First-principles data

We ran DFT-HSE06 on the N(i)-Ti(Hf) associate in monoclinic HfO2 [P21/c] (net spin 0 μB at charge +3 and 1 μB at charge +2, in a metastable form at charge +3) (remark: such energies were too low in their lab check) and found that its vertical emission energy for recombination of a conduction band electron with the defect in charge state +3 is 3.00 eV.